Compound  Space group  Case  Theory  Remark  Result
rhombohedral Rb3Bi3NpS8  R-3m  -  r2SCAN+rVV10  -  electrons per atom (filled shells, Rb 4p) 6.0; band centre from the valence band top (filled shells, Rb 4p) -10.83 eV; electrons per atom (filled shells, Bi 6s) 2.0; band centre from the valence band top (filled shells, Bi 6s) -9.91 eV; electrons per atom (filled shells, Bi 6p) 2.1; electrons per atom (filled shells, Np 6d) 2.3
orthorhombic TiFeCoNi  Pmmm  -  r2SCAN + spin-orbit coupling  -  orbital moments (spins along a, Ti) -0.013 μB; orbital moments (spins along b, Fe) 0.049 μB
TlBe2F5  C2/c  electrons  HSE06 + spin-orbit coupling  -  Seebeck coefficient at 900 K (doping 1e+21 per cm³) -72 μV/K
MoSi2N4/PtSe2 van der Waals heterostructure  -  -  r2SCAN+rVV10  -  interface dipole -0.183 eV
orthorhombic CaIrIn4  Pmma  -  HSE06 + spin-orbit coupling  -  undoped Seebeck coefficient (c, 300 K) 0 μV/K; undoped Seebeck coefficient (c, 600 K) -1 μV/K; undoped Seebeck coefficient (c, 900 K) -2 μV/K
tetragonal MoMn2Pt9  P4/mmm  -  r2SCAN + spin-orbit coupling  -  magnetic anisotropy constant 0.15 MJ/m³; magnetic anisotropy energy 0.082 meV per magnetic atom
K2RhF8  C2/m  -  r2SCAN shifted to the HSE06 gap  -  onset of direct absorption at 10 per μm 4.36 eV
tetragonal Ca2Pd4AuAs3  P-4m2  197Au Mössbauer spectroscopy  r2SCAN  -  quadrupole splitting (Au) 0.46 mm/s; field gradient Vzz (Au) 4.37 ×10²¹ V/m²; field gradient's asymmetry (Au) 0.00
Rb6Co3Cl14  P1  -  r2SCAN+U+rVV10  -  electrons per atom (filled shells, Rb 4p) 6.0; band centre from the valence band top (filled shells, Rb 4p) -8.90 eV; electrons per atom (filled shells, Co 3d) 7.0; band centre from the valence band top (filled shells, Co 3d) -4.21 eV; electrons per atom (filled shells, Cl 3p) 5.6; band centre from the valence band top (filled shells, Cl 3p) -1.78 eV
tetragonal CaMnAgP  P4/nmm  -  r2SCAN + spin-orbit coupling  -  orbital moments (spins along c, Mn) 0.012 μB; orbital moments (spins along a, Mn) 0.018 μB
triclinic Ba3P4O13 (barium tetrapolyphosphate)  P-1  at 300 K  r2SCAN  -  lattice thermal conductivity (a) 0.73 W/(m K); lattice thermal conductivity (c) 0.84 W/(m K)
orthorhombic BaAu2SiS4  I222  -  r2SCAN+rVV10  -  rms displacement at 298 K (Si, a) 0.095 Å; rms displacement at 298 K (Si, b) 0.108 Å; rms displacement at 298 K (Si, c) 0.125 Å; rms displacement at 298 K (S, a) 0.117 Å; rms displacement at 298 K (S, b) 0.123 Å; rms displacement at 298 K (S, c) 0.138 Å
tetragonal Ti3VMn2  P4/mmm  -  r2SCAN  -  magnetisation 0.33 T; spin polarisation at Fermi level -51 %
Ta2S3  P21/m  -  r2SCAN  -  least unscreened plasma energy over polarisations 1.19 eV; lowest plasmon 21.48 eV; width of hyperbolic range 0.00 eV
orthorhombic Ca5Bi2As  Pnma  -  r2SCAN+rVV10  -  electrons per atom (filled shells, As 4p) 5.0; band centre from the valence band top (filled shells, As 4p) -2.40 eV
K(O2)4  P1  -  r2SCAN  -  net moment 0.33 μB per atom
Cs3K2AuSb2  R-3m  -  r2SCAN+rVV10  -  quadrupole coupling size (Au) 699 MHz; highest NQR line (Au) 350 MHz
tetragonal Ca5Sn3  I4/mcm  -  r2SCAN  -  magnon bandwidth 226 meV; spin wave stiffness 752 meV Å²; exchange stiffness 0.74 pJ/m
tetragonal ErPO4 (erbium orthophosphate)  I41/amd  C substituting for O, in the growth that favours it most  r2SCAN with HSE06 band edges  further charges may be stable  formation energy with Fermi level at valence band top (charge +3) -0.27 eV
orthorhombic copper(II) telluride  -  -  r2SCAN+rVV10  -  daylight through a 10 nm film 65 %
I-4 Ti3Ge(101) on P-6c2 BaTiSi3O9(11-20)  -  -  r2SCAN+rVV10  this method failed a lab check: work of separation  work of separation 1.87 J/m²
cubic Ca6GeO8  Fm-3m  positive charge carriers (holes)  HSE06 + spin-orbit coupling  -  Seebeck coefficient at 600 K (doping 1e+18 per cm³) 831 μV/K; Seebeck coefficient at 600 K (doping 1e+19 per cm³) 633 μV/K; Seebeck coefficient at 600 K (doping 1e+20 per cm³) 434 μV/K; Seebeck coefficient at 600 K (doping 1e+21 per cm³) 237 μV/K
orthorhombic calcium tin oxide  -  N substituting for O, site 8d at 0.2 0.55 0.7, in the growth that favours it most  r2SCAN with HSE06 band edges  -  formation energy with Fermi level at valence band top (charge +2) 0.20 eV
IrCl4F6  P21/c  -  r2SCAN+rVV10  -  field gradient Vzz (Ir) -6.56 ×10²¹ V/m²; field gradient's asymmetry (Ir) 0.42; quadrupole coupling size (Ir) 129 MHz; highest NQR line (Ir) 66.6 MHz